## orthorhombic Nb2FeCo2 (Immm)
r2SCAN results
magnetization M: 0.62 μ_B/atom

## rhombohedral KNaSr2Cl6 (R3)
OFR2 results
remark: doubtful: it includes the strain energy of another functional's geometry
formation energy: -2.35 eV/atom